First-principles data

| Formula | Symmetry | Case | Theory | Result |
|---|---|---|---|---|
| ordered Cd$_{0.5}$Zn$_{0.5}$S | P3m1 | - | optB88-vdW | calculated smallest direct gap 1.208 eV |
| ordered Sn$_{0.4}$Si$_{0.1}$Ge$_{0.5}$ | Imm2 | (010) plane strained biaxially by -3% | HSE06 | calculated band gap 0.0 eV |